| compound | symmetry | case | method | remark | result |
|---|---|---|---|---|---|
| Li2ZnMo2O8 | R3 | - | HSE06 | - | calculated minimum direct energy gap 5.74 eV |
| LiSrAlN2 | P2/m | - | HSEsol | - | mean atomic volume 12 A^3/atom |
| CaGeO3 perovskite | Pnma | (120) surface | r²SCAN | - | IP 6.8 eV |
| half-Heusler TaCoSn(110) | F-43m | non-spin-polarized | GGA-PBEsol | - | electron work function 4.6 eV |
| Ni2AlSi | P4/mmm | - | r²SCAN | - | mass density 6.35 g/cc; decomposition energy (negative if stable) 49 meV atom⁻¹; cohesive energy Ec 4.93 eV/atom; total density of states (TDOS) at EF 0.23 per eV per atom |
| LaCrN3 | C2/c | - | MS2 | - | mean atomic volume 16 A^3/atom |
| V6CoSi | Pm-3 | - | r²SCAN | - | mass density 6.49 g/cc; decomposition energy (negative if stable) 30 meV atom⁻¹; cohesive energy Ec 4.98 eV/atom; total density of states (TDOS) at EF 1.28 per eV per atom |
| TiPt2Cd | P4/mmm | - | r²SCAN | - | decomposition energy (negative if stable) 12 meV atom⁻¹; total density of states (TDOS) at EF 0.43 per eV per atom |
| ScTiCo2Si2(101) | P21/m | - | RPBE | on (101), next to Co, Si and Ti | E_ads(dissociated N2, adjacent fragments, RPBE) -0.57 eV |
| Ca2Sc5As5S2 | I4/mmm | - | r²SCAN | - | bulk modulus 81 GPa |
| CuMgSbO4 | Imma | - | r²SCAN | - | magnetic moment 0.0 μB/atom |
| Ir5PtBeZnAl4 | Imm2 | - | r²SCAN | - | calculated band gap 0.0 eV |